DFT results

PBEsol on HSE06 geometries gives Zn on Si's site in 3C-SiC (space group F-43m) (3C polytype, charge 0, spin 1, about C3v symmetry, nucleus: Si with 4 C at 1.84 to 1.90 Å, 3.74 Å from the atom with the most spin, mean of 3 alike) a Voronoi atomic spin population ρ of 0.006 electrons.
DD-PBE0 on HSE06 geometries gives the Y_Hf–N_O center in monoclinic HfO2 (charge -1, spin 1/2, on the O site with 4 Hf at a mean 2.20 Å, about C1 symmetry, nucleus: Hf with 6 O at 2.04 to 2.30 Å and 1 N at 2.15 Å, 2.15 Å from the atom with the most spin) (remark: this charge is never the stable one) a Voronoi atomic spin population ρ of -0.004 electrons.
DD-PBE0 on HSE06 geometries gives Ag_Si in zinc-blende SiGe (an ordered alloy, charge -1, spin 1, about C3v symmetry, nucleus: Ge with 3 Si at 2.36 to 2.37 Å and 1 Ag at 2.44 Å, 2.44 Å from the atom with the most spin) (remark: the ground state is unsure) a Voronoi atomic spin population ρ of 0.014 electrons.
r2SCAN on HSE06 geometries predicts that Ta on Zr's site in monoclinic ZrO2 (space group P21/c) (charge 0, spin 1/2, about C1 symmetry, nucleus: Zr with 7 O at 2.06 to 2.27 Å, 3.47 Å from the atom with the most spin) has a Voronoi atomic spin population ρ of 0.018 electrons.
DFT-HSE06 gives Ir_i in β-Si3N4 (charge +2, spin 1/2, about Ci symmetry, nucleus: Si with 4 N at 1.70 to 1.78 Å, 2.84 Å from the atom with the most spin, mean of 2 alike) a Voronoi atomic spin population ρ of -0.001 electrons and an integrated p spin density inside the atomic PAW sphere of -0.001 electrons.
DD-PBE0 on HSE06 geometries gives the Y_Zr–F_O center in ZrHfO4 (space group Pc, monoclinic) (polar orthorhombic phase, Hf and Zr in alternate (001) planes, charge -1, spin 1/2, on the O site with 1 Hf and 2 Zr at a mean 2.11 Å, about C1 symmetry, nucleus: Y with 7 O at 2.14 to 3.05 Å and 1 F at 2.34 Å, part of the defect, 4.01 Å from the atom with the most spin) (remark: this charge is never the stable one) a Voronoi atomic spin population ρ of 0.001 electrons.
r2SCAN on HSE06 geometries predicts that the Te_Si–B_Si center in Si (charge 0, spin 1/2, about Cs symmetry, nucleus: Te with 1 B at 2.40 Å and 3 Si at 2.64 to 2.66 Å, part of the defect, 2.66 Å from the atom with the most spin) (remark: the cell is far too small for this state; sensitive to the k-mesh) has a Voronoi atomic spin population ρ of 0.008 electrons.
PBEsol on HSE06 geometries gives Sc_Hf in hafnon (HfSiO4) (charge 0, spin 1/2, about C1 symmetry, nucleus: Hf with 8 O at 2.07 to 2.30 Å, 2.16 Å from the atom with the most spin) (remark: a lower, rearranged state exists) a Voronoi atomic spin population ρ of -0.007 electrons.
DFT-HSE06 gives Ru_Ga in GaP (charge -1, spin 1, about C3v symmetry, nucleus: Ga with 4 P at 2.37 to 2.38 Å, 3.84 Å from the atom with the most spin, mean of 3 alike) (remark: the ground state is unsure) a Voronoi atomic spin population ρ of 0.020 electrons, an integrated s spin density inside the atomic PAW sphere of 0.008 electrons, an integrated p spin density inside the atomic PAW sphere of 0.010 electrons and an atomic d spin population ρ_d (PAW sphere) of 0.002 electrons.
PBEsol on HSE06 geometries gives Pt_Zn in ZnO (charge -1, spin 1/2, about Cs symmetry, nucleus: Pt with 3 O at 2.04 to 2.29 Å and 2 Zn at 2.67 to 2.68 Å, part of the defect and with the most spin) a Voronoi atomic spin population ρ of 0.478 electrons.
r2SCAN on HSE06 geometries gives Bi_Sn in rutile SnO2 (space group P42/mnm, tetragonal) (charge 0, spin 1/2, about D2h symmetry, nucleus: Sn with 6 O at 2.06 to 2.07 Å, 5.73 Å from the atom with the most spin, mean of 8 alike) a Voronoi atomic spin population ρ of 0.001 electrons.
PBEsol on HSE06 geometries gives the Hf_La–F_O center in A-type La2O3 (charge -1, spin 1/2, on the O site with 6 La at a mean 2.73 Å, about C1 symmetry, nucleus: La with 7 O at 2.32 to 2.79 Å, 6.68 Å from the atom with the most spin) (remark: the cell is far too small for this state) a Voronoi atomic spin population ρ of 0.006 electrons.